DFT results

Calculations on monoclinic CaTlSbBr2Cl4 (C2) (-3% uniaxial strain along [001]) with DFT-HSE06 yield a computed band gap of 3.67 eV.

Calculations on trigonal MgBe5S2Te4 (P3m1) (-1.5% uniaxial strain along [0001]) with DFT-HSE06 yield a computed band gap of 1.51 eV.

With WC, we obtain for trigonal Cs3NaMoWO8 (P3m1) (-0.5% biaxial strain in the (0001) plane) a computed band gap of 4.67 eV.

Calculations on MgCu2GeTe4 (I-42m) (at 8 GPa) with HISS yield a computed band gap of 1.39 eV.

With DFT-PBEsol, we obtain for orthorhombic Ru-Ir-Cu-Al compound Ru2IrCuAl2 (F222) a computed band gap of 0.00 eV.

With BEEF-vdW, we obtain for orthorhombic ScOBr (Imma) a computed band gap of 3.38 eV.

With DFT-PBEsol, we obtain for monoclinic Ba2RuCdO6 (barium ruthenium cadmium oxide) (C2/m) a computed band gap of 0.00 eV.

Calculations on rhombohedral ordered Mg0.2Cd0.8Te (R3m) (+2.25% uniaxial strain along [1-100]) with SG4 yield a computed band gap of 0.85 eV.

Calculations on SrMgSe2 (R-3m) (+0.5% biaxial strain in the (0001) plane) with PBEsol0 yield a computed band gap of 3.67 eV.

Calculations on orthorhombic BiMoN3 (bismuth molybdenum nitride) (Cmcm) (on the lattice of YMoN3) with mBEEF yield a computed band gap of 0.52 eV.

With DFT-r2SCAN, we obtain for Mg2SiSe4 (I-42m) a computed band gap of 3.29 eV.

Calculations on Cd2SbAsS4Br2 (Cm) with revPBE0 yield a computed band gap of 2.62 eV.